First-principles data

r²SCAN+rVV10 on rev-vdW-DF2 geometries run on 4H-SiC(0001), with one OH on each top Si atom, ordered monolayer of the silanetriol C6H8O3Si (O-H* + R-Si(OH)3 → O-Si(OH)2R* + H2O, R = phenyl), 4.88 molecules per nm², 2 per cell (remark: not checked against measurements; on the hexagonally stacked one of this polytype's two terraces; the silanes aren't cross-linked) finished: reaction energy per molecule (from the uncoated surface and the gas, negative if favourable) = 0.24 eV
optB86b-vdW on r²SCAN geometries run on TaC (#225), dissolved Os, chemical-potential range limited by precipitation of the pure elements or by vacancies forming spontaneously, without other compounds as competing phases (remark: not checked against measurements) finished: equilibrium activation energy of diffusion as an interstitial, from its most stable site (Ta-rich) = 8.27 eV, equilibrium activation energy of diffusion as an interstitial, from its most stable site (C-rich) = 8.87 eV